Computed values

An N atom (bonded to N, and to Ru of the surface) of intact adsorbed N2 on clean (0001) surface of ruthenium (adsorption density 0.99 nm⁻²) was studied in r2SCAN on r2SCAN+rVV10 geometries, where its Bader charge of N (ground state) equals -0.55 e, its Bader charge of N (with the core hole, counting its charge) equals -0.81 e and its adsorbate's gain of Bader electrons with the core hole (which overstates the charge transfer) equals 0.92.
Within r2SCAN on r2SCAN+rVV10 geometries, a surface N atom (bonded to 3 H and Si; donating an H bond to N, donating an H bond to O; level with the adsorbate-free surface's top heavy atom) beside reacted CF3COOH (split into C2F3O2 (with no bond to the surface) and H (on N)) on NH2/NH-terminated β-Si3N4(0001) with 6.0 NH2 nm⁻² and 6.0 NH nm⁻² (adsorption density 0.67 nm⁻²) (remark: other products may be lower) is found to have a Bader charge of N (ground state) of -1.55 e and a Bader charge of N (with the core hole, counting its charge) of -1.43 e.
Within r2SCAN meta-GGA, a defect pair of interstitial nitrogen and interstitial nitrogen in AlN (aluminium nitride) (q = -2) is found to have a Bader charge of N (one atom 4.0 Å from the defect's centre) of -2.39 e and a Bader charge of N (one atom 4.1 Å from the defect's centre) of -2.39 e.
A defect pair of a germanium atom occupying a gallium lattice site and interstitial nitrogen in GaN (gallium mononitride) (charge 0, atom: N with 1 Ge at 1.90 Å and 3 Ga at 1.98 to 1.99 Å, 1.9 Å from the defect) was studied in r2SCAN meta-GGA, where its Bader charge of N (ground state) equals -1.60 e and its change in the Bader charge of N (from the perfect crystal) equals 0.01 e.
An N atom (in H5N2, which has no bond to the surface; bonded to 2 H and N; donating an H bond to O) of reacted N2H4 (turned into H5N2 (with H from the slab, with no bond to the surface)) on O/TiN(111) (1 ML in bulk-continuation N sites, 1/3 of the O present as OH) (adsorption density 1.08 nm⁻²) was studied in r2SCAN on r2SCAN+rVV10 geometries (remark: an idealized termination; other products may be lower; the hole is probably overscreened in this small cell; a charge-transfer final state, so the main line may lie higher), where its Bader charge of N (with the core hole, counting its charge) equals -0.96 e and its adsorbate's gain of Bader electrons with the core hole (which overstates the charge transfer) equals 0.68.
An N atom (in C6H20HfN3O3Sn; bonded to 2 C, Sn and Hf) of the adsorbed product of the step Hf-O-H* + Sn(NMe2)4 → Hf-O-Sn(NMe2)3* + HNMe2 (earlier: HfCl4 binds at O-H and loses Cl as HCl, then H2O replaces the grafted group's Cl with OH, releasing HCl (three times)) on SiO2(101) (α-cristobalite, single SiOH: 4.9 nm⁻²) (adsorption density 0.61 nm⁻²) was studied in r2SCAN on r2SCAN+rVV10 geometries (remark: the product may have lower forms), where its Bader charge of N (ground state) equals -1.27 e, its Bader charge of N (with the core hole, counting its charge) equals -1.20 e and its adsorbate's gain of Bader electrons with the core hole (which overstates the charge transfer) equals 0.12.
An N atom (bonded to 3 H, and to Mo of the surface) of intact adsorbed NH3 on Mo(110) slab with a p(2×1) array of O adatoms in threefold-coordinated hollows (½ monolayer) (adsorption density 0.89 nm⁻²) was studied in r2SCAN on r2SCAN+rVV10 geometries, where its Bader charge of N (ground state) equals -1.25 e, its Bader charge of N (with the core hole, counting its charge) equals -1.36 e and its adsorbate's gain of Bader electrons with the core hole (which overstates the charge transfer) equals 0.34.
Within r2SCAN on r2SCAN+rVV10 geometries, an N atom (in C8H25N4Zr; bonded to 2 C and Zr; one of 2 alike) of reacted Zr(NMe2)4 (turned into C8H25N4Zr (with H from the slab, on Ga and O)) on am-InGaZnO4 with a surface OH concentration of 6.9 per nm² (adsorption density 0.86 nm⁻²) (remark: one small patch, and a learned potential made the glass; the surface is metastable, as it has a lower form; other products may be lower) is found to have a Bader charge of N (ground state) of -1.28 e, a Bader charge of N (with the core hole, counting its charge) of -1.20 e, an adsorbate's gain of Bader electrons with the core hole (which overstates the charge transfer) of 0.19 and a range of the initial-state N 1s shifts over the like atoms (highest less lowest) of 0.06 eV.